{"formula": "CH₃C(C)C(CH)CH₃* dissociation into CH₃C(C)CCH₃* and CH* on Ru(0001)", "xc": "RPBE//rev-vdW-DF2", "Ea from the adsorbed reactant [eV]": 0.83}
{"formula": "the reaction MoO2(acac)* → MoO2* + acac* on Mo(110)", "case": "acac: acetylacetonate", "xc": "RPBE//rev-vdW-DF2", "remark": "the barrier may be too low, as DFT didn't follow the whole path; an earlier saddle may be higher", "Ea from the adsorbed reactant [eV]": 0.42}